Within ωB97M-V//ωB97X-D3(BJ), the gas-phase dissociative electron attachment e⁻ + ZrCp(NH2) → Zr(NH2)⁻ + Cp (remark: not checked against measurements) is found to have a thermochemical threshold energy at 0 K of 4.02 eV. Within r2SCAN+rVV10, Cu_6/θ-TaN(0001) with 1 ML NH occupying the next N sites (most stable cluster geometry obtained, surface reaction not included) (remark: this method missed its lab check; a lower flat form between the capping groups may have been missed; the program warned about an electronic state; the slab's magnetism may be an artefact; a cluster changed between flat and heaped in this method; an idealized termination) is found to have a binding energy per atom against isolated adatoms (positive if bound) of 0.59 eV, an energy to detach one atom as an isolated adatom of 1.01 eV, an energy per atom relative to the bulk metal of 1.56 eV, a binding energy per atom against free atoms (positive if bound) of 2.58 eV, an energy to split into adsorbed clusters of 4 and 2 atoms of 1.69 eV and an energy to split into adsorbed clusters of 3 and 3 atoms of 0.99 eV. The band of the umbrella of SiH3 bonded to Si (one mode per cell) at the reacting site after the step SiH4(g) → SiH3* + H* (at the two atoms of one dimer (bare Si and bare Si)) on clean Si0.5Ge0.5(001)-2×1 (2.5 nm² cell) was studied in rev-vdW-DF2 (remark: the product may have lower forms), where its harmonic wavenumber equals 830 cm-1. an O vacancy in a stack of amorphous SiO2 between TiN(001) electrodes with 1.7 more O per nm² (1.9 Å from the electrode's outer plane at interface 2, at a site bonded to 1 Si + 1 Ti, 8.6×10¹³ per cm²) was studied in HSE06 (remark: one site in one model), where its number of Bader electrons that the electrode gains from the defect equals 0.16. the Zr adatom on the Al/Zr-terminated L1_2-Al3Zr(111) surface (bulk-truncated surface) was studied in r2SCAN + transition-state theory with r2SCAN vibrations (remark: this method missed its lab check on pure metals' adatoms; its lowest form is Zr on Al's site plus Al adatom; uses lower magnetic states in which it wasn't relaxed), where its log10 of the defect's own diffusion coefficient in cm²/s at 300 °C equals -7.6, its log10 of the surface mass-transport diffusivity δD in cm³/s at 100 °C (stoichiometric crystal) equals -53.2, its log10 of the surface mass-transport diffusivity δD in cm³/s at 300 °C (stoichiometric crystal) equals -37.7 and its log10 of the surface mass-transport diffusivity δD in cm³/s at 400 °C (stoichiometric crystal) equals -33.4. Within ωB97X-D3(BJ), gaseous RuCp(allyl)(CO) (name: (allyl)(carbonyl)(cyclopentadienyl)ruthenium) is found to have a Hirshfeld charge on the Ru atom of 0.32 e, a Hirshfeld charge on the cyclopentadienyl ligand of -0.06 e, a Hirshfeld charge on the allyl ligand of -0.16 e and a Hirshfeld charge on the carbonyl ligand of -0.10 e. HI on Rh(111) was studied in detailed balance with unit sticking on RPBE//rev-vdW-DF2 (remark: the same calculation in rev-vdW-DF2 missed its lab check on binding energies; some starts fell apart, so it may be short-lived), where its log10 of the desorption rate constant in s⁻¹ (200 °C) equals 13.3, its log10 of the desorption rate constant in s⁻¹ (300 °C) equals 13.4 and its log10 of the desorption rate constant in s⁻¹ (400 °C) equals 13.5. Cl substituting for Ir at the Σ5 (310)[001] symmetric tilt grain boundary in IrAl with the CsCl structure (1 solute atom per 0.85 nm²) was studied in r2SCAN (remark: not checked against measurements), where its segregation energy from a substitutional site in bulk IrAl (negative if bound) (most stable site) equals -2.25 eV.